Computed values

monoclinic SrPbZrTiO₆ (Pm); DFT-PBEsol (remark: doubtful); average electron effective mass 0.93 m₀